r2SCAN on r2SCAN+rVV10 geometries run on bare monoclinic ZrO2(-111), I atom (in I3Ti; bonded to Ti, and to 2 Zr of the surface) of reacted TiI4 (split into I3Ti (on O and Zr) and I (on Zr)), coverage 0.75 per nm² (remark: other products may be lower) finished: ground-state QTAIM charge of I = -0.58 e, Bader charge of I with the core hole (hole charge included) = 0.04 e, number of electrons gained by the adsorbate on core-hole formation from Bader analysis, which overestimates the charge transfer = 0.22
r2SCAN on r2SCAN+rVV10 geometries run on clean Mo(110), I atom (in I3Ti; bonded to Ti, and to 3 Mo of the surface; one of 3 alike) of reacted TiI4 (split into I3Ti (on Mo) and I (on Mo)), coverage 0.89 × 10¹⁴ cm⁻² (remark: other products may be lower) finished: ground-state QTAIM charge of I = -0.53 e, Bader charge of I with the core hole (hole charge included) = -0.15 e, number of electrons gained by the adsorbate on core-hole formation from Bader analysis, which overestimates the charge transfer = 0.72, initial-state I 3d5/2 CLS range over like atoms (max − min) = 0.24 eV
r2SCAN on r2SCAN+rVV10 geometries run on clean h-La2O3(0001) surface, I atom (bonded to 3 La of the surface) of reacted SiH2I2 (split into H2ISi (on La and O) and I (on La)), coverage 0.83 × 10¹⁴ cm⁻² (remark: other products may be lower) finished: ground-state QTAIM charge of I = -0.73 e
r2SCAN on r2SCAN+rVV10 geometries run on pristine monoclinic HfO2(-111), I atom (bonded to Hf, and to 2 Hf of the surface) of intact adsorbed HfI4, coverage 0.76 × 10¹⁴ cm⁻² finished: ground-state QTAIM charge of I = -0.59 e, Bader charge of I with the core hole (hole charge included) = 0.05 e, number of electrons gained by the adsorbate on core-hole formation from Bader analysis, which overestimates the charge transfer = 0.22